TaNbCN in P3m1, substitutional Ti impurity at the Ta site, 1 out of 9
functional: DFT-PBE
density of states within about 0.4 eV of the Fermi level: 0.405 states/eV per atom

thiospinel CuTi2S4 in Fd-3m, Cl substituting for S, 12.5% Cl
functional: DFT-PBEsol
remark: doubtful
density of states within about 0.4 eV of the Fermi level: 0.612 states/eV per atom